First-principles data

crystal & space group & case & functional & result & expt. \\
\hline
VFe$_4$AlSi$_2$ & R$\bar{3}$m & - & HSE & theoretical E$_g$ 1.5 eV & - \\
NiAuBi$_3$ & P2$_1$/m & strained +6.75% in shear between [010] and [001] & mBEEF & DOS near E$_F$ (about ±0.2 eV) 0.430 states/eV per atom & - \\
Cu2Sb-type MnAlGe & P4/nmm & -2% uniaxial strain along [001] & WC & net magnetic moment μ 0.6 μB per atom & unstrained MnAlGe (Cu2Sb type, P4/nmm): saturation moment per atom 0.567 μB (spontaneous moment) \\
Ag$_2$CuIn & P4/mmm & - & r²SCAN & DOS near E$_F$ (about ±0.2 eV) 0.276 states/eV per atom; Fermi velocity averaged over the Fermi surface 12.14 10⁵ m/s; ħω_p (directional average) 8.611 eV; in-plane Drude plasma frequency 8.755 eV; ρ$_{0λ}$ averaged over transport directions 8.833 10⁻¹⁶ Ω m²; bulk resistivity × MFP, basal plane 8.454 10⁻¹⁶ Ω m² & - \\